Computed values

With r2SCAN meta-GGA, we obtain for AgRbO (I4/mmm) (remark: without LO-TO splitting) a highest zone-center phonon frequency of 500 cm⁻¹.
Calculations on RuTiSi (Ima2) with r2SCAN meta-GGA yield a net magnetic moment of 0.00 μB per atom.
With r2SCAN+rVV10, we obtain for Sn3SrS4 (P4/mmm) a volume of 25.1 Å³ per atom.
Calculations on NiLiAsO4 (Imma) with r2SCAN+U yield a density of 5.03 g/cm³ and an energy above competing phases of 2 meV/atom.
Calculations on Ta4Sr5O15 (P-3m1) with a fit to the RPA's screening (on r2SCAN's bands) yield an inverse range of the screening of 1.41 Å⁻¹.
With an optimally tuned hybrid (PBE-based, with a spin-orbit correction), we obtain for GaMgAgSe3 (C222) a computed excess of the least direct gap over the band gap, by the optimally tuned hybrid of 0.00 eV.
With r2SCAN meta-GGA, we obtain for Mo2Pr3N6 (I4/mmm) (remark: 4f moments left out) a net magnetic moment of 0.00 μB per atom.
Calculations on Sn3Ni3Li4Sb2O16 (Cm) with r2SCAN+U yield a bulk modulus of 134 GPa.
With r2SCAN meta-GGA, we obtain for the (103) surface of AlTb2 (Pnma) a surface energy of 1.22 J/m².
Calculations on La2Au3Al4Ge (P4mm) with r2SCAN meta-GGA yield a formation energy of -0.79 eV per atom.
Calculations on ZnGa2GeN4 (I-42m) with r2SCAN with independent particles and HSE06's gap yield a Abbe number of 22.6, a spread of the onset of absorption between polarisations of 0.08 eV, an electronic permittivity by independent particles of 4.96, a limiting solar efficiency of a film 500 nm thick of 2.7 % and an absorption coefficient at 589 nm of 0.00 per μm.
Calculations on ZnNdSbO (P4/nmm) (temperature: 300, grain: 20, mass of: Sb, mass: 74.9) with Boltzmann equation in r2SCAN, with Sb's mass set to 74.9 yield a mean lattice thermal conductivity at 300 K by the Boltzmann equation in r2SCAN, with one element's mass changed of 4.06 W/(m K), a lattice thermal conductivity in its best direction at 300 K by the Boltzmann equation in r2SCAN, with one element's mass changed of 5.09 W/(m K), a lattice thermal conductivity in its worst direction at 300 K by the Boltzmann equation in r2SCAN, with one element's mass changed of 2.01 W/(m K), a ratio of the best direction's lattice thermal conductivity to the worst's at 300 K by the Boltzmann equation in r2SCAN, with one element's mass changed of 2.53, a mean lattice thermal conductivity with one isotope of each element at 300 K by the Boltzmann equation in r2SCAN, with one element's mass changed of 4.10 W/(m K) and a mean width of the phonons, as a share of their frequency, at 300 K by the Boltzmann equation in r2SCAN, with one element's mass changed of 3.00 %.
With r2SCAN, with independent particles, we obtain for SnAlPd4Mn2 (R-3m) a film's extinction coefficient k at 248 nm of 2.16 and a film's refractive index n at 248 nm of 1.96.
Calculations on MnFeGe2 (P21) with r2SCAN meta-GGA yield a net magnetic moment of 1.19 μB per atom.
With isotropic Eliashberg theory in r2SCAN, we obtain for Cu3SeBr2 (Imm2) a superconducting temperature by isotropic Eliashberg theory in r2SCAN, with any correction for spin-orbit coupling of 0.0 K.
With r2SCAN meta-GGA, we obtain for IrScSb (Pnma) a bulk modulus of 145 GPa.
Calculations on In2CuLiTe4 (I-4) with r2SCAN with independent particles and HSE06's gap, where absorption reaches 1 per μm yield a photon energy at which absorption reaches 1 per μm of 1.81 eV.
With HSE06 hybrid DFT, we obtain for PdCs3F5 (P4/mbm) a highest vibration at Γ, without the longitudinal shift, in HSE06 of 522 cm⁻¹.
Calculations on the (0001) surface of Zn2PrP2 (P-3m1) with r2SCAN meta-GGA yield a work function of 3.85 eV.
With r2SCAN+rVV10, we obtain for Cd2MgSe3 (Cmc2_1) a bulk modulus of 53 GPa.
With HSE06 hybrid DFT, we obtain for ordered Mg0.2Zn0.8Se (I-4) a net magnetic moment of 0.00 μB per atom.
With r2SCAN meta-GGA, we obtain for InY2N (P6_3/mmc) a formation energy of -1.20 eV per atom.
Calculations on Ga2Li2GeS6 (Fdd2) with at 0 K, r2SCAN yield a largest clamped Pockels coefficient r of 2.35 pm/V, a largest clamped n³r over the permittivity along the field of 2.49 pm/V and a clamped n³r in the best direction of 23.2 pm/V.
With r2SCAN+rVV10, harmonic, we obtain for MgCd4Te5 (I-4) (element: Te) a lowest optical phonon at Γ (negative if imaginary) by r2SCAN of 40 cm⁻¹, a highest phonon at Γ without the LO shift by r2SCAN of 249 cm⁻¹, a lowest phonon among the waves that double the cell (negative if imaginary) by r2SCAN of 27 cm⁻¹, a most imaginary phonon (negative, or 0 if there is none) by r2SCAN of 0 cm⁻¹, a top of the phonon spectrum by r2SCAN of 258 cm⁻¹ and a mean phonon frequency by r2SCAN of 113 cm⁻¹.
With HSE06 hybrid DFT, we obtain for Pt4KO8 (C2/m) a formation energy of -0.62 eV per atom.
Calculations on Ga2Ag2TeS3 (C2) (temperature: 300) with Boltzmann equation in PET-MAD, on a structure that the potential relaxed and DFT didn't yield a share of the lattice thermal conductivity that is tunnelling between modes at 300 K by the Boltzmann equation in a learned potential of 17.10 %, a share of the heat-carrying phonons' scattering that is by four-phonon collisions at 300 K by the Boltzmann equation in a learned potential of 23.8 %, a free path beyond which half of the heat is carried at 300 K by the Boltzmann equation in a learned potential of 7.5 nm, a lattice thermal conductivity along a at 300 K by the Boltzmann equation in a learned potential of 0.69 W/(m K), a lattice thermal conductivity along b at 300 K by the Boltzmann equation in a learned potential of 0.65 W/(m K) and a lattice thermal conductivity along c at 300 K by the Boltzmann equation in a learned potential of 0.73 W/(m K).
With r2SCAN, from the optical spectrum, we obtain for SmPdGa3 (I-4m2) a plasma energy of the free electrons of 5.18 eV.
With r2SCAN meta-GGA, we obtain for Ta3Sn (Pm-3n) a density of 14.82 g/cm³, an energy above competing phases of 0 meV/atom, a cohesive energy of 6.87 eV/atom and a states at Fermi level of 1.21 per eV per atom.
With HSE06 hybrid DFT, we obtain for wurtzite-stannite HgCu2SiSe4 a computed band gap of 1.08 eV.
With r2SCAN meta-GGA, we obtain for the (101) surface of Co4Nb4Si7 (I4/mmm) (ISPIN = 1) a surface energy of 2.46 J/m².
With r2SCAN meta-GGA, we obtain for Pb2Mg3Li (Pn-3m) a bulk modulus of 36 GPa.
Calculations on CdCN2 (R-3m) with r2SCANh yield a formation energy of -0.02 eV per atom.